DFT results

## near-interface Ga dangling bond backed by three N, Al2SiO5 on GaN(0001), 0.9 Å into the GaN from interface 1, the Ga face, (0001), of GaN against Al2SiO5, total charge +1, reaction: Ga-H + H on an anion → bare Ga + H2
r2SCAN meta-GGA results
remark: one path at one site in one model; not checked against measurements
transition-state energy relative to an isolated neutral dangling bond, gas-phase H2 and a hole at the valence-band maximum of GaN: -1.63 eV
EFS relative to isolated DB⁰ + H2(g) + h⁺ at the GaN VBM: -1.78 eV

## free-standing (010) slab of antipolar orthorhombic (Pbca) ZrO2 with 6 cation layers, indexed on a 10.1 × 5.3 × 5.1 Å cell, bare
r2SCAN+rVV10 results
remark: not checked against measurements
effective coordination number (ECoN) of cation layer 1, counted from the surface (average of the two surfaces): 5.2
effective coordination number (ECoN) of cation layer 2, counted from the surface (average of the two surfaces): 6.7
effective coordination number (ECoN) of cation layer 3, counted from the surface (average of the two surfaces): 6.8

## elementary step CHC* + * → CH* + C* on Pt(111)
harmonic transition-state theory on r2SCAN+rVV10//rev-vdW-DF2 results
remark: the same calculation in rev-vdW-DF2 missed its lab check on barriers
log10(kf/s⁻¹) at 200 °C: 6.3
log10(kf/s⁻¹) at 300 °C: 7.4
log10(kf/s⁻¹) at 400 °C: 8.1
common logarithm of the rate constant of the back reaction in s⁻¹ per site, at 300 °C and unit coverages: -0.9

## N on O's site in amorphous In-Ga-Zn oxide (In:Ga:Zn = 5:1:6), at an O site originally bonded to Zn at 1.91 Å, Zn at 1.93 Å, Zn at 1.94 Å, Zn at 1.98 Å
HSE06 (relaxed in HSE06) results
remark: a learned potential made the glass; not checked against measurements, and a related check on crystals missed; one site in one model
trap depth Ec − Et (+/0): 1.18 eV
trap depth Ec − Et (0/−): 0.83 eV
trap level Et − Ev (+/−): 1.21 eV
trap level Et − Ev (+/0): 1.03 eV
trap level Et − Ev (0/−): 1.39 eV

## bond cleavage in MoNF5* yielding MoNF4* and F* on the Mo/N-terminated (001) facet of β-phase Mo2N
harmonic transition-state theory on rev-vdW-DF2 results
remark: this method missed its lab check on barriers
log10(kf/s⁻¹) at 200 °C: 7.1
log10(kf/s⁻¹) at 300 °C: 8.2
log10(kf/s⁻¹) at 400 °C: 8.9
common logarithm of the rate constant of the back reaction in s⁻¹ per site, at 300 °C and unit coverages: -4.3

## zircon (ZrSiO4), Br_O
DD-RSH-CAM results
remark: this method missed its lab check
trap level Et − Ev (+/−): 6.03 eV
trap depth Ec − Et (+/−): 1.95 eV

## ZnTe, Sb_Te
DD-RSH-CAM results
remark: not converged with the cell's size; a lower state may be missing; this method missed its lab check on levels
FWHM at 300 K of the luminescence from electron capture by a centre of charge 0: 0.27 eV

## bare Cu(111), reaction [CHO2]* + HfCl4 → Cl* + [CHO2]HfCl3* at a full inhibitor layer of HCOOH (bound by HCOOH → CHO2* + ½ H2; 6.7 per nm²), 1.48 nm² cell
r2SCAN+rVV10 results
dTS(Hf–O), reacting atoms: 3.58 Å
dTS(Hf–Cl), reacting atoms: 3.15 Å
dTS(Cl–Cu), reacting atoms: 3.04 Å

## amorphous Ga2O3, O atom (bonded to 3 Ga at 1.88 to 2.11 Å), defect-free, quenched sample 3
r2SCAN meta-GGA results
remark: such values missed their lab check; a learned potential made the glass
NQCC C_Q for ¹⁷O: 3.07 MHz
electric field gradient asymmetry parameter: 0.74

## single Cl_Si defect 0.6 Å beneath the Si-terminated (111) surface of C54-TiSi2, axes a < b < c, Cl relaxes off the site
r2SCAN+rVV10 on rescaled rev-vdW-DF2 geometries results
remark: the same calculation in rev-vdW-DF2 missed its lab check on pure metals; the clean surface is partly reconstructed
reaction energy for substituting Cl for Si, consuming HCl(g) and yielding ½ H2(g) and Si(s): -0.80 eV
E_seg (vs. equivalent site 4.4 Å deep, negative when this site is preferred): -2.96 eV

## diffusion of the Al self-interstitial along the Σ5 (310)[001] symmetric tilt grain boundary in CsCl-type IrAl
RPBE results
remark: not checked against measurements; may depend on the cell's width
migration energy barrier in the [1-30] direction: 2.82 eV
migration barrier along the easiest direction, referenced to bulk: 0.64 eV
migration barrier in the easiest direction minus the bulk's, plus the segregation energy: -6.52 eV

## H/Si(110) with one H atop every surface Si atom, recoil ejection of SiH from the surface, kick 25° from the outward normal at a random open azimuth to the group SiH as a whole, which has 3 Si-Si bonds to the surface and whose Si lies 1.22 Å below the highest atom, 1.25 nm² cell at 0 K, one trajectory after a recoil of 11.61 eV
r2SCAN molecular dynamics results
F_restoring on SiH at t = 7.28 fs: 2.93 eV/Å
F_restoring on SiH at t = 13.63 fs: 3.42 eV/Å
F_restoring on SiH at t = 21.46 fs: 3.18 eV/Å
F_restoring on SiH at t = 30.11 fs: 2.46 eV/Å
F_restoring on SiH at t = 40.53 fs: 1.57 eV/Å
F_restoring on SiH at t = 53.05 fs: 1.41 eV/Å

## 4H-SiC (space group P6_3mc, No. 186), V_C, on the quasi-cubic site of C, net spin 1 μB at charge +1 and 0 μB at charge 0, in a metastable form at charge 0
DD-r2SCAN results
remark: a lower electronic state was found; such values missed their lab check
FWHM at 0 K of the luminescence from electron capture by a centre of charge +1: 0.41 eV
0 K emission peak width (FWHM) for capture of a VBM hole by the 0 charge state: 0.45 eV

## gas-phase DEA reaction PCl2(NCO) + e⁻ → PCl(NCO) + Cl⁻
r2SCAN-D4//ωB97X-D3(BJ) results
remark: not checked against measurements
thermochemical threshold at 0 K: -0.33 eV

## a-In-Ga-O (cation ratio In:Ga = 1:2), In atom (neighbours O at 2.09, 2.12, 2.17, 2.22 and 2.31 Å; nearest metal Ga at 3.18 Å; 4.7 Å from the defect) at an O vacancy (charge +1; the missing O was bonded to 3 Ga; nearest metals Ga at 2.0 Å, Ga at 2.1 Å, Ga at 2.4 Å, Ga at 2.8 Å and Ga at 3.3 Å)
LAK on r2SCAN geometries results
remark: not checked against measurements; a learned potential made the glass; the isotropic part lacks core polarization; this form is never the stable one in HSE06
isotropic hyperfine parameter a for In-115: 101 MHz
¹¹⁵In hyperfine coupling tensor principal component (smallest in magnitude): 99.0 MHz
second-strongest principal hyperfine coupling to the indium-115 nucleus: 99.0 MHz
¹¹⁵In A-tensor principal value (largest by absolute value): 105 MHz

## gaseous PtI2
ωB97M(2)//PBE0-D3(BJ) results
remark: spin-orbit coupling is treated only roughly
energy of the broken-symmetry singlet relative to the triplet: 19.3 kJ/mol